Calculated properties

* Ag<sub>3</sub>SbTe<sub>4</sub> (C2/m), neutral Ag<sub>Te</sub> defect (next to 4 Ag and 2 Sb), cell size N<sub>atoms</sub> = 24: OFR2 density of states N(E) averaged over approximately E<sub>F</sub> ± 0.4 eV 0.412 states/eV per atom
* Ni3PdGe4 (Cc): DFT (r2SCAN) enthalpy of formation -0.28 eV per atom
* SrNi<sub>2</sub>Zn<sub>3</sub> intermetallic (P6/mmm): BLYP computed band gap 0.00 eV
* WSSe (Pmma), two-dimensional crystal, 1 ML: r2SCAN+D3(BJ) electron affinity χ 3.79 eV
* MgMnPd<sub>6</sub> intermetallic (I4mm), (100) surface plane, film 5.8 angstroms in thickness: hybrid DFT (HSE06) work function 4.58 eV
* alpha-iron disilicide, Os<sub>Fe</sub> defect, substitution level 1/8: hybrid DFT (HSE06) density of states N(E) averaged over approximately E<sub>F</sub> ± 0.4 eV 0.257 states/eV per atom
* In<sub>4</sub>Bi<sub>3</sub> intermetallic (R-3), neutral Bi<sub>In</sub> defect (site 1 of 3), cell size N<sub>atoms</sub> = 28: DFT (r2SCAN) mean radial displacement of the defect's first coordination shell (positive outward) 0.035 Å, largest displacement magnitude among host-lattice atoms 0.132 Å
* MgInBi intermetallic (F-43m), (110) surface plane, film 7.4 angstroms in thickness: hybrid DFT (HSE06) computed band gap 0.00 eV
* Ag2PbSnCl6 (R3): DFT (r2SCAN) cell length a 7.270 Å, c 18.35 Å
* CaLa intermetallic (P4/nmm), (110) surface plane, film 10.5 angstroms in thickness: DFT (r2SCAN) mean nearest-neighbour distance 3.656 Å, slab thickness between the outermost nuclei 8.235 Å, closest atom–atom distance 3.524 Å
* (11-20)-oriented ordered Cd<sub>0.5</sub>Hg<sub>0.5</sub>Se<sub>0.5</sub>Te<sub>0.5</sub> surface (R3m), film 4.5 angstroms in thickness: hybrid DFT (HSE06) computed band gap 2.24 eV
* CsVSe2 (C2/c), (001) surface, 8.0 Å film: DFT (LDA) total magnetic moment per atom 0.49 Bohr magnetons per atom